Computed values

Formula & System & Functional & Remark & Result \\
\hline
α-cristobalite SiO$_{2}$(101) with 4.9 silicon–hydrogen bonds per nm² & one impact of a neutral 25 eV Ar atom, θ = 0°, impact point 0.1 Å from the uppermost Si atom, impact parameter 0.68 Å to an H at +1.3 Å and 0.10 Å to an Si at 0 Å relative to the top, T$_{s}$ = 0 K, depth positive below the highest host atom, negative above & r2SCAN molecular dynamics & one trajectory, not a mean & distance from the projectile to its nearest atom (at 51.2 fs) 2.22 Å; distance from the projectile to its nearest atom (at 78.4 fs) 3.13 Å; distance from the projectile to its nearest atom (at 103.8 fs) 3.74 Å \\
clean Cu(111) & one impact of a neutral 50 eV Ar atom, incidence angle 55° from the surface normal, impact parameters 1.03 and 1.82 Å to two top-layer Cu atoms, slab at 0 K, depth measured from the topmost host atom, positive inward & r2SCAN molecular dynamics & one trajectory, not a mean & distance from the projectile to its nearest atom (at 0.8 fs) 4.04 Å; distance from the projectile to its nearest atom (at 5 fs) 3.66 Å; distance from the projectile to its nearest atom (at 9.2 fs) 3.20 Å; distance from the projectile to its nearest atom (at 13.4 fs) 2.83 Å; distance from the projectile to its nearest atom (at 17.6 fs) 2.57 Å; distance from the projectile to its nearest atom (at 21.8 fs) 2.40 Å \\
Si(100)-2×1 fully covered by Br-Si-Si-Br dimers & one impact of a neutral 5 eV F atom, perpendicular incidence, path 0.93 Å from Br lying 2.1 Å above the top and 0.70 Å from Si lying at the top itself, slab temperature 0 K, depths referenced to the highest host atom, positive downward & r2SCAN molecular dynamics & one trajectory, not a mean & distance from the projectile to its nearest atom (at 48.7 fs) 2.44 Å; distance from the projectile to its nearest atom (at 58.9 fs) 2.59 Å; distance from the projectile to its nearest atom (at 79.7 fs) 1.90 Å; distance from the projectile to its nearest atom (at 96.3 fs) 1.75 Å; distance from the projectile to its nearest atom (at 110.6 fs) 2.47 Å; distance from the projectile to its nearest atom (at 138.8 fs) 3.44 Å \\
clean W(100) & one impact of a neutral 25 eV He atom, target at 0 K, bombarded at normal incidence, line of incidence 1.63 Å from W in the surface plane and 1.06 Å from W 1.5 Å beneath it, depth zero at the highest host atom, negative on the vacuum side & r2SCAN molecular dynamics & one trajectory, not a mean & distance from the projectile to its nearest atom (at 0.4 fs) 3.52 Å; distance from the projectile to its nearest atom (at 2.3 fs) 2.96 Å; distance from the projectile to its nearest atom (at 4.1 fs) 2.45 Å; distance from the projectile to its nearest atom (at 6 fs) 2.01 Å; distance from the projectile to its nearest atom (at 8 fs) 1.71 Å; distance from the projectile to its nearest atom (at 10 fs) 1.66 Å \\